Calculated properties

Compound & Symmetry & Method & Result \\
\hline
BiPd2Se3 & P-3m1 & r2SCAN & average Bader volume per Bi atom 25.3 Å^3; average Bader volume per Pd atom 17.9 Å^3; average Bader volume per Se atom 24.3 Å^3 \\
monoclinic Na$_{2}$Co(CO$_{3}$)(SO$_{4}$) & P2$_{1}$, no. 4 & r²SCAN+U & energy separation to the next valence band of the same spin 0.00 eV \\
RbNa2As & Pmmn & r²SCAN+rVV10 shifted to the HSE06 gap & calculated absorption threshold measured from the band-gap energy 0.20 eV; threshold energy for direct absorption of 10 per micrometer 1.95 eV; α$_{dir}$(589 nm) 12 per μm; theoretical maximum power conversion efficiency of a 0.5 μm thick solar cell from direct absorption 17.9 % \\
tetragonal FeRh$_{15}$Ir$_{4}$ & P4/mmm, no. 123 & r2SCAN & E$_{form}$ -0.03 eV/atom \\
orthorhombic ordered Hf$_{0.5}$Zr$_{0.5}$Cr$_{2}$ & F222, no. 22 & r2SCAN & elastic stiffness C11 148 GPa; elastic stiffness C12 49.0 GPa; elastic stiffness C13 21.0 GPa; elastic stiffness C22 152 GPa; elastic stiffness C23 18.7 GPa; elastic stiffness C33 154 GPa \\
Cs2HfCl8 & C2/m & r²SCAN+rVV10 & cell volume per atom 32.6 Å³ per atom \\
trigonal V$_{2}$W & P$\bar{3}$m1, no. 164 & r2SCAN & worst-axis ρ$_{0λ}$ 6.47 ×10⁻¹⁶ Ω m²; transport spin polarisation 8 % \\
Cs6Br3ClF2 & C2/m & r²SCAN with spin–orbit coupling & E$_{g}$ (r2SCAN+SOC) 4.89 eV \\